Calculated properties

Formula; Symmetry; System; Method; d_min(S-Cu) [Å]; Displacement of S from the ideal lattice site [Å]
cubic Cu; Fm3̄m; Ag_Cu–S_Cu defect pair, 108-site supercell, 2.79 Å apart, on lattice sites 2.53 Å apart, sharing no host neighbours; r2SCAN; 2.35; 0.27